Relaxed structures from a DFT study of a Si vacancy near the interface of Al2O3 on 4H-SiC(0001)

They can include metastable forms and reference structures, such as a clean host or a free molecule. Learned potentials proposed many of the starting structures, and made any amorphous part.

A periodic cell (Al100C150H8O162Si149, charge -4), relaxed in HSE06:
569
Lattice="10.6706 11.0892 0 -11.5242 11.0892 0 0.2194 0.2714 24.2736" pbc="T T T"
C -3.359 11.878 0.13
C 7.741 11.874 0.127
C -0.772 3.069 0.216
C -3.782 3.746 0.212
C -4.618 6.653 0.229
C 0.433 8.205 0.198
C -5.521 9.62 0.199
C 5.579 9.62 0.185
C -1.207 14.167 0.231
C -4.225 14.825 0.222
C -7.252 15.514 0.186
C 3.852 15.526 0.18
C -5.046 17.738 0.229
C -0.015 19.292 0.221
C 0.036 0.09 0.335
C 1.285 5.224 0.349
C -7.667 7.513 0.279
C 3.424 7.515 0.292
C -2.425 8.909 0.259
C -8.528 10.466 0.269
C 2.587 10.479 0.272
C -0.376 11.177 0.294
C -6.361 12.596 0.33
C 4.744 12.605 0.32
C -2.88 19.98 0.306
C 2.206 2.321 0.381
C -1.643 5.976 0.422
C 1.782 13.425 0.37
C 0.856 16.323 0.369
C -2.075 17.06 0.436
Si -2.492 2.513 0.79
Si -6.362 6.19 0.779
Si 4.73 6.182 0.773
Si -4.21 8.399 0.805
Si 6.874 8.39 0.823
Si -5.049 11.346 0.82
Si 6.051 11.347 0.81
Si -2.929 13.602 0.8
Si 5.18 14.359 0.844
Si 0.452 1.835 0.909
Si -3.369 5.448 0.908
Si 1.695 7.007 0.86
Si -7.187 9.207 0.915
Si 3.914 9.208 0.911
Si -10.239 9.891 0.899
Si 0.87 9.895 0.88
Si -2.106 10.677 0.861
Si 8.983 10.668 0.881
Si 0.026 12.926 0.888
Si -5.929 14.348 0.86
Si -3.804 16.529 0.91
Si 1.267 18.106 0.866
Si 2.626 4.044 1.003
Si -0.398 4.733 1.037
Si -1.188 7.697 0.984
Si -8.046 12.147 0.992
Si 3.058 12.161 0.986
Si 2.204 15.143 1.002
Si -1.627 18.781 1.015
Si -0.825 15.826 1.06
C -2.501 2.521 2.721
C -6.365 6.228 2.713
C 4.729 6.223 2.706
C -4.198 8.44 2.722
C 6.891 8.435 2.731
C -5.063 11.384 2.735
C 6.036 11.385 2.726
C -2.932 13.609 2.728
C 5.173 14.362 2.747
C 0.486 1.806 2.794
C 2.61 4.022 2.847
C -3.369 5.474 2.79
C 1.741 6.965 2.766
C -1.222 7.706 2.838
C -7.216 9.208 2.788
C 3.885 9.208 2.78
C -10.191 9.923 2.787
C 0.911 9.925 2.769
C -2.082 10.668 2.757
C 9.012 10.664 2.772
C -8.059 12.141 2.835
C 3.041 12.151 2.826
C 0.06 12.894 2.777
C -5.929 14.354 2.759
C 2.186 15.118 2.845
C -3.8 16.559 2.791
C 1.321 18.06 2.774
C -0.384 4.741 2.872
C -0.81 15.831 2.886
C -1.649 18.792 2.861
Si -1.235 1.303 3.402
Si -2.104 4.237 3.43
Si -5.083 5 3.392
Si 3.039 5.758 3.413
Si -2.944 7.209 3.415
Si 5.175 7.946 3.366
Si -5.919 7.954 3.375
Si -8.915 8.695 3.428
Si 2.18 8.69 3.407
Si -0.803 9.441 3.416
Si -3.789 10.164 3.393
Si 7.307 10.161 3.388
Si -6.759 10.911 3.435
Si 4.338 10.913 3.415
Si -9.774 11.646 3.434
Si 1.324 11.648 3.416
Si -1.661 12.392 3.397
Si -4.639 13.113 3.381
Si 6.462 13.119 3.364
Si -7.619 13.874 3.445
Si 3.482 13.882 3.433
Si -2.534 15.323 3.435
Si -5.514 16.083 3.395
Si 2.616 16.853 3.42
Si -3.372 18.29 3.419
Si -1.229 20.529 3.435
Si 0.904 3.514 3.466
Si 0.053 6.478 3.457
Si 0.48 14.601 3.462
Si -0.368 17.568 3.469
C -1.234 1.308 5.293
C 0.906 3.518 5.333
C -2.096 4.253 5.311
C -5.08 5.004 5.284
C 3.039 5.75 5.298
C 0.051 6.478 5.328
C -2.948 7.222 5.303
C -5.927 7.96 5.282
C 5.172 7.954 5.266
C -8.91 8.694 5.316
C 2.185 8.693 5.294
C -0.8 9.443 5.295
C -3.794 10.169 5.287
C 7.306 10.168 5.279
C -6.774 10.913 5.315
C 4.325 10.914 5.295
C -9.769 11.649 5.314
C 1.331 11.65 5.297
C -1.657 12.395 5.288
C -4.647 13.119 5.281
C 6.452 13.126 5.267
C -7.627 13.87 5.32
C 3.473 13.874 5.31
C 0.483 14.604 5.329
C -2.52 15.34 5.31
C -5.508 16.091 5.283
C 2.615 16.839 5.307
C -0.37 17.567 5.334
C -3.369 18.304 5.303
C -1.225 20.535 5.316
Si 0.475 1.79 5.941
Si 2.618 4.02 5.939
Si -0.382 4.75 5.945
Si -3.373 5.497 5.927
Si -6.349 6.241 5.933
Si 4.746 6.236 5.922
Si 1.76 6.972 5.94
Si -1.237 7.719 5.93
Si 6.874 8.447 5.918
Si -4.23 8.456 5.947
Si 3.895 9.185 5.917
Si 0.906 9.924 5.927
Si -2.088 10.669 5.923
Si 9.009 10.672 5.925
Si 6.031 11.402 5.912
Si 3.04 12.145 5.921
Si 0.049 12.877 5.934
Si -2.948 13.618 5.93
Si 8.149 13.62 5.926
Si -5.914 14.363 5.933
Si 5.183 14.369 5.918
Si 2.191 15.11 5.938
Si -0.808 15.839 5.943
Si -3.8 16.578 5.928
Si -1.658 18.806 5.938
Si -7.202 9.194 5.962
Si -10.185 9.926 5.959
Si -5.071 11.398 5.957
Si -8.058 12.141 5.953
Si 1.334 18.062 5.956
C 0.474 1.792 7.808
C 2.615 4.027 7.806
C -0.384 4.754 7.817
C -3.365 5.505 7.801
C 4.747 6.245 7.796
C 1.758 6.971 7.813
C -1.237 7.724 7.8
C -4.239 8.461 7.83
C 6.873 8.454 7.795
C -7.215 9.197 7.85
C 3.892 9.193 7.803
C 0.913 9.921 7.801
C -2.084 10.669 7.788
C 9.006 10.678 7.8
C -5.079 11.4 7.833
C 6.021 11.403 7.79
C -8.065 12.15 7.819
C 3.041 12.149 7.795
C 0.058 12.877 7.806
C -2.946 13.626 7.796
C 8.141 13.625 7.806
C -5.908 14.377 7.801
C 5.184 14.374 7.797
C 2.191 15.105 7.813
C -0.804 15.841 7.81
C -3.788 16.59 7.798
C 4.323 17.328 7.809
C 1.329 18.051 7.823
C -1.655 18.812 7.807
C 0.488 21.011 7.836
Si -0.816 3.018 8.431
Si 4.33 4.514 8.438
Si -1.661 6.006 8.444
Si 6.458 6.725 8.443
Si 3.465 7.468 8.445
Si 0.471 8.198 8.443
Si 8.579 8.949 8.436
Si -2.529 8.955 8.45
Si 5.599 9.679 8.448
Si 2.613 10.429 8.441
Si -0.376 11.147 8.432
Si 7.715 11.897 8.437
Si 4.751 12.646 8.418
Si 1.766 13.379 8.44
Si -1.238 14.109 8.427
Si 3.9 15.604 8.439
Si -2.084 17.088 8.441
Si -0.798 22.24 8.443
Si 2.188 2.302 8.45
Si 1.329 5.245 8.453
Si -4.641 6.732 8.471
Si -8.483 10.445 8.525
Si -3.369 11.9 8.46
Si -6.355 12.654 8.477
Si -4.205 14.873 8.465
Si 6.883 14.887 8.451
Si 0.901 16.328 8.46
Si 3.032 18.554 8.47
Si 0.056 19.283 8.474
Si -5.52 9.687 8.563
C 2.156 2.343 10.318
C -0.843 3.011 10.301
C 4.323 4.542 10.307
C 1.315 5.25 10.342
C -1.646 6.024 10.311
C -4.632 6.706 10.349
C 6.462 6.732 10.312
C 3.45 7.478 10.332
C 0.477 8.194 10.326
C -2.532 8.961 10.319
C 8.572 8.961 10.304
C 5.589 9.678 10.343
C 2.621 10.444 10.338
C -0.344 11.131 10.306
C -3.294 11.919 10.287
C 7.689 11.894 10.327
C -6.41 12.737 10.294
C 4.753 12.657 10.284
C 1.782 13.379 10.338
C -1.221 14.113 10.284
C 3.901 15.586 10.326
C -2.068 17.106 10.301
C 3.005 18.514 10.326
C -0.805 22.232 10.312
C -8.498 10.48 10.437
C -4.18 14.9 10.366
C 6.89 14.906 10.355
C 0.899 16.295 10.35
C 0.065 19.264 10.364
C -5.566 9.618 10.456
Si 0.475 1.796 10.887
Si 2.621 4.052 10.938
Si -0.41 4.747 10.928
Si 4.759 6.248 10.926
Si -1.248 7.753 10.949
Si 3.883 9.189 10.937
Si 0.917 9.906 10.936
Si -2.093 10.693 10.897
Si 9.002 10.681 10.901
Si 3.066 12.171 10.944
Si 0.051 12.874 10.88
Si -2.923 13.599 10.902
Si 8.121 13.619 10.887
Si -5.905 14.39 10.924
Si 5.195 14.374 10.91
Si 2.198 15.1 10.937
Si -0.834 15.828 10.935
Si 4.321 17.331 10.937
Si -1.667 18.822 10.943
Si -3.314 5.559 11.034
Si 1.744 6.957 10.951
Si -4.252 8.446 11.018
Si 6.874 8.44 10.979
Si 5.98 11.402 10.964
Si -8.038 12.275 11.035
Si -3.749 16.646 11.016
Si 1.333 17.994 10.993
Si 0.474 20.999 10.993
Si -7.28 9.144 11.074
Al -5.089 11.471 11.128
H 0.486 1.746 12.36
H 4.741 6.26 12.411
H 0.085 12.839 12.354
H 4.294 17.275 12.424
O -0.524 4.651 12.508
O -1.974 10.736 12.537
O 9.064 10.762 12.529
O 7.985 13.594 12.546
O -0.957 15.764 12.516
O 2.763 4.191 12.59
O 1.815 6.942 12.609
O -1.328 7.91 12.605
O -4.151 8.262 12.607
O 6.887 8.334 12.577
O -7.628 8.897 12.617
O 3.772 9.286 12.585
O 0.916 9.709 12.576
O 5.757 11.455 12.594
O 3.214 12.256 12.621
O -8.038 12.677 12.601
O -2.867 13.584 12.561
O 5.192 14.29 12.582
O -5.883 14.501 12.567
O 2.358 15.083 12.616
O -3.584 16.876 12.623
O 1.367 17.83 12.645
O -1.815 18.98 12.581
O 0.338 20.784 12.623
O -3.076 5.692 12.666
O -4.983 11.943 12.74
Al 4.256 10.845 13.461
Al 3.612 14.005 13.541
Al -7.393 14.093 13.502
Al -3.437 18.517 13.511
Al -1.758 4.074 13.622
Al -2.949 7.435 13.559
Al 2.021 8.509 13.652
Al -0.93 9.476 13.659
Al -4.657 13.351 13.714
Al 6.489 13.454 13.743
Al -2.106 15.076 13.656
Al 1.646 19.576 13.677
Al -1.325 20.46 13.667
Al -1.95 12.15 13.767
Al 9.163 12.083 13.774
Al 2.541 5.444 13.917
Al 2.097 16.512 13.91
O -0.783 2.587 14.115
O -1.091 13.68 14.183
O -0.587 11.126 14.409
O 10.459 11.049 14.455
O -3.739 14.827 14.525
O -3.366 3.768 14.605
O -2.352 8.901 14.623
O 2.748 10.134 14.59
O 7.539 12.11 14.59
O 4.728 13.032 14.618
O -2.844 19.98 14.582
O 3.912 4.484 14.692
O 2.875 7.12 14.709
O -6.288 13.326 14.731
O 3.506 15.46 14.718
O -0.043 19.633 14.726
O 0.501 8.828 14.758
O -8.596 9.988 14.775
O -3.417 12.144 14.783
O 2.416 18.108 14.768
Al 1.101 11.001 14.884
Al -10.021 11.055 14.931
O 1.243 4.55 14.953
O -1.33 5.196 15.02
O 1.66 12.707 14.95
O 0.873 15.591 14.994
O -1.732 16.277 15.048
Al 0.652 2.815 15.094
O 5.161 10.471 15.127
O -9.616 12.737 15.084
Al 0.349 13.841 15.112
O -3.442 6.838 15.244
O -3.886 17.879 15.218
O -6.029 10.698 15.606
Al -3.563 16.172 15.643
Al -3.1 5.16 15.699
Al 6.705 11.157 15.763
Al -4.379 11.261 15.894
Al 0.126 5.483 15.973
Al 3.837 9.595 16.049
Al -0.27 16.546 15.965
Al -7.412 9.731 16.1
Al -6.712 12.374 16.143
Al -2.931 8.424 16.223
Al 4.324 12.439 16.22
Al -3.364 19.414 16.171
Al -7.055 15.392 16.34
Al 3.995 15.478 16.404
Al 2.845 7.134 16.47
Al 2.423 18.253 16.507
Al -0.049 19.64 16.491
O -0.286 2.413 16.648
O 0.953 6.899 16.573
Al 0.385 8.62 16.573
O 0.604 10.641 16.646
O -0.518 13.421 16.682
O 0.563 17.922 16.695
O -0.002 21.656 16.68
O -6.623 8.02 16.84
O 2.318 8.857 16.83
O -5.278 15.494 16.757
O 5.769 15.49 16.767
O 4.555 8.032 16.85
O 7.398 9.963 16.85
O 5.992 12.462 16.885
O -8.853 8.856 17.015
O -3.666 10.033 16.952
O 3.503 11.095 17.024
O -5.105 12.527 17.008
O -7.47 13.815 17.063
O 3.649 13.84 17.135
O -1.793 19.444 17.099
O 3.266 5.51 17.225
O -1.374 8.462 17.171
O -7.898 11.287 17.17
O -2.167 5.157 17.295
O -2.683 16.017 17.279
O 2.829 16.603 17.285
Al 0.017 0.893 17.484
O 0.365 4.695 17.621
Al -0.149 11.985 17.61
O -0.108 15.758 17.645
O -3.818 7.482 17.715
Al -4.656 14.079 17.698
Al 6.353 14.061 17.679
Al -1.477 14.583 17.746
O -4.195 18.487 17.722
Al -1.093 3.63 17.78
Al 1.967 10.393 17.864
Al -9.375 10.401 17.969
Al -5.495 7.791 18.176
Al 5.688 7.834 18.206
O -2.982 13.677 18.157
O 8.015 13.879 18.157
Al -8.299 12.954 18.342
Al -2.977 17.36 18.335
Al 1.94 5.066 18.378
Al -2.444 6.545 18.352
O 9.259 11.396 18.384
O 1.466 12.129 18.415
Al 1.425 16.265 18.389
O -9.964 12.165 18.461
Al 7.394 10.41 18.642
O -1.38 11.176 18.612
Al 2.867 13.189 18.576
O 0.615 9.079 18.662
Al -4.007 10.293 18.71
O 0.072 20.124 18.783
O -5.59 9.478 18.895
O 5.731 9.524 18.908
Al -1.635 19.776 18.871
Al -1.184 9.119 18.984
O 2.399 3.429 19.09
O 1.944 14.63 19.192
O -0.552 2.71 19.298
O 2.834 9.886 19.294
O -0.867 13.655 19.256
O -1.712 18.071 19.347
O -1.268 7.277 19.436
Al -2.37 12.509 19.43
Al 8.637 12.711 19.436
O -5.389 14.525 19.37
O 5.693 14.566 19.373
O -5.718 6.45 19.502
O 5.368 6.478 19.526
O -8.517 10.048 19.467
O -6.964 12.222 19.498
O 4.18 12.271 19.492
O 1.738 6.36 19.643
O -2.91 9.306 19.64
O 8.363 9.272 19.612
Al 4.419 10.466 19.632
O -4.146 11.863 19.613
O 6.914 11.954 19.611
Al -6.852 10.427 19.69
O 1.269 17.511 19.702
O -2.942 5.539 19.752
Al 1.806 8.397 19.838
O -3.46 16.49 19.785
Al -4.596 5.123 19.929
Al 1.371 19.465 19.862
Al 1.044 2.735 20.005
Al -5.128 16.164 19.964
Al 0.598 13.92 20.125
Al -5.635 13.09 20.42
Al 5.514 13.133 20.445
O -7.635 8.153 20.532
O 3.327 8.053 20.696
Al -1.633 6.296 20.913
Al -2.14 17.279 20.924
Al -6.643 6.886 21.03
O -0.889 9.684 20.992
Al 4.441 6.861 21.066
O -10.023 12.424 21.081
O 1.104 12.456 21.063
O 0.77 4.097 21.171
O -1.904 12.226 21.233
O 9.18 12.247 21.207
O 0.249 15.258 21.207
O -1.247 20.782 21.183
Al 1.545 5.755 21.377
Al -2.581 9.176 21.425
Al 8.561 9.176 21.438
O 4.529 10.292 21.417
Al 1.051 16.905 21.433
O 1.378 9.171 21.508
O -6.586 10.312 21.46
Al -0.356 11.34 21.507
O 3.456 5.432 21.605
Al 10.713 11.381 21.56
O -7.097 13.617 21.631
O 4.003 13.647 21.621
O 3 16.579 21.615
O 0.998 19.933 21.588
O -0.016 6.846 21.701
O -2.778 7.382 21.741
O -0.578 17.874 21.734
O -3.257 18.459 21.657
O -4.613 5.147 21.777
O -5.338 7.861 21.84
O -4.343 13.405 21.8
O 6.795 13.443 21.804
O -5.109 16.223 21.807
O 5.723 7.859 21.873
O -1.798 4.678 21.999
Al -8.055 9.31 22.036
Al 3.042 9.331 22.04
O -3.834 10.333 22.004
O 7.283 10.337 21.958
O -2.303 15.735 22.026
Al -8.538 12.521 22.115
Al 2.573 12.538 22.135
Al -3.286 12.015 22.381
Al 7.826 12.022 22.38
Al -3.401 3.966 22.516
Al 0.011 8.537 22.5
Al -5.357 9.569 22.507
Al 5.76 9.579 22.488
Al -3.902 15.013 22.527
Al -0.472 19.588 22.535
Al -4.192 6.777 22.573
Al -7.573 15.121 22.628
Al 3.521 15.164 22.618
Al -4.634 17.864 22.571
Al -0.197 4.152 22.696
Al -0.694 15.304 22.746
O -8.374 10.939 23.038
O 2.796 10.974 23.048
O -7.485 8.082 23.143
O -1.734 9.151 23.14
O 0.354 0.415 23.204
O 2.617 2.79 23.203
O 1.243 5.24 23.208
O 3.539 8.083 23.166
O -0.018 11.449 23.158
O 2.187 13.913 23.19
O 0.794 16.362 23.231
O -2.233 20.141 23.194
H -6.166 12.862 23.51
H 4.938 12.873 23.501
H -1.369 6.282 23.608
H -1.797 17.39 23.622
